Calculated properties

Crystal; Space group; System; Theory; Remark; Result
orthorhombic LaNiAl2; Cmcm, orthorhombic; -; BEEF-vdW; -; volume 20.0 Å^3/atom
Y2SiTe; P4/mmm; -; HSEsol; -; volume 26.3 Å^3/atom
tetragonal TaPt2; I4/mmm, tetragonal; -; PBEsol; -; "near-Fermi-level density of states (DOS, window half-width ≈ 0.2 eV) 0.411 states/eV per atom; Fermi-surface average of vF 5.143 10⁵ m/s; polycrystalline shear modulus in the Voigt-Reuss-Hill approximation 75.04 GPa; VRH Young's modulus 206.5 GPa; elastic stiffness c11 322.6 GPa; elastic stiffness c12 299.4 GPa"
tetragonal CaSnO2S; P4mm, tetragonal; -; rMS-RPBEl; -; volume 17.8 Å^3/atom
Ge2Sn2S3Se; Cm; -; PBEsol; -; frequency of the lowest Γ-point optical mode (negative values denote imaginary frequencies) 32.04 cm^-1
Ca5Se4Te; I4/m; -; r²SCAN; -; static relative permittivity 11.7
trigonal Sc2MnRu2Sn; P-3m1, trigonal; -; MACE-MPA-0 (machine-learned potential); without LO-TO splitting; highest phonon wavenumber at q = 0 (without LO–TO splitting) 228 cm^-1
orthorhombic AuSbS3; Cmc21, orthorhombic; -; HSE06+D3(BJ); -; E_form -0.17 eV/atom
orthorhombic Cu5Ga; Cmmm, orthorhombic; under biaxial strain of +1% in the (001) plane; PBEsol; -; volume 11.9 Å^3/atom
trigonal CsKPdC2; P3m1, trigonal; -; HSE06; -; frequency of the lowest Γ-point optical mode (negative values denote imaginary frequencies) 36.04 cm^-1
B19 MoRh; Pmma; -; PBEsol; -; distance from rhodium to the furthest atom in its first coordination sphere 2.757 Å
CsRbGeCl4; I4mm; +2% uniaxial strain along [110]; LDA; -; volume 30.2 Å^3/atom
scheelite CaWO4; -; +1.5% axial strain in the [001] direction; SevenNet-l3i5 (machine-learned potential); -; frequency of the lowest Γ-point optical mode (negative values denote imaginary frequencies) 67.00 cm^-1
BeAg2SnSe4; I-4; -; PBEsol; -; volume 23.8 Å^3/atom
Ti2Au4Ni2B; I4/mmm; -; PBEsol; -; "near-Fermi-level density of states (DOS, window half-width ≈ 0.2 eV) 1.227 states/eV per atom; spin polarization ratio near the Fermi energy 20.22 %; maximum site-projected spin moment 0.495 Bohr magnetons"
cubic AlScIrPt; F-43m, cubic; -; HSE06; -; E_form -1.16 eV/atom
ZrNiAs; P63/mmc; -; HSE06; -; volume 15.8 Å^3/atom
rhombohedral HfSiCSn; R3m, rhombohedral; -; AM05; -; "near-Fermi-level density of states (DOS, window half-width ≈ 0.2 eV) 0.674 states/eV per atom; Fermi-surface average of vF 2.456 10⁵ m/s"
tetragonal HfZrGe2O8; I-4m2, tetragonal; under biaxial strain of +0.8% in the (100) plane; r²SCAN; -; "strain energy 2.264 meV/atom; direction-averaged in-plane stress σip (positive for tension) 3.823 GPa"
Be2Cd2SeTe3; Fmm2; -; PET-OMAD-S (machine-learned potential); -; "polycrystalline shear modulus in the Voigt-Reuss-Hill approximation 22.44 GPa; VRH Young's modulus 58.74 GPa; Poisson's ratio (Hill) 0.309; longitudinal sound speed in the polycrystalline material 3.811 km s⁻¹; vt (polycrystal) 2.004 km s⁻¹; ΘD (elastic) 224.7 K"
trigonal PbP; P-3m1, trigonal; -; LDA; -; Fermi-surface average of vF 7.714 10⁵ m/s
trigonal TiV2Si2C5; P3m1, trigonal; -; r²SCAN; -; near-Fermi-level density of states (DOS, window half-width ≈ 0.2 eV) 0.447 states/eV per atom
monoclinic Ca2V2O7; C2/m, monoclinic; -; r²SCAN; without LO-TO splitting; highest phonon wavenumber at q = 0 (without LO–TO splitting) 935 cm^-1
trigonal K3ClI2; P-3m1, trigonal; -; HSE06; -; volume 40.7 Å^3/atom